Crystal  Method  Energy difference ΔE with respect to the starting configuration [eV]
Si: the Si(001) surface with 3 Ge added, structure 434241  DFT-r2SCAN  -0.87